| Crystal | Space group | System | Functional | Remark | A_iso(¹⁷⁷Hf) [MHz] | ¹⁷⁷Hf anisotropic hyperfine parameter b (A∥ = a + 2b) [MHz] |
|---|---|---|---|---|---|---|
| monoclinic HfO2 | P21/c | Cu_i center, charge 0, spin 1/2, about C1 symmetry, nucleus: Hf with 7 O at 2.08 to 2.30 Å and 1 Cu at 2.57 Å, 2.57 Å from the atom with the most spin | PBEsol on HSE06 geometries | hardly checked against measurements for such a metal; this charge is never the stable one; the orbital term is left out, and may be large; the isotropic part lacks core polarization | 22.3 | 7.53 |
| HfZrO4 | Pc | Al on Hf's site, polar orthorhombic phase, Hf and Zr in alternate (001) planes, charge 0, spin 1/2, about C1 symmetry, nucleus: Hf with 7 O at 2.04 to 2.27 Å, 3.73 Å from the atom with the most spin | PBEsol on HSE06 geometries | a lower, rearranged state exists; the isotropic part lacks core polarization | -6.30 | 0.11 |
| HfSiO4 | I41/amd | v_Si center, charge -3, spin 1/2, about Cs symmetry, nucleus: Hf with 8 O at 1.97 to 2.42 Å, 2.13 Å from the atom with the most spin | DD-PBE0 on HSE06 geometries | this charge is never the stable one; the isotropic part lacks core polarization | 0.54 | 1.45 |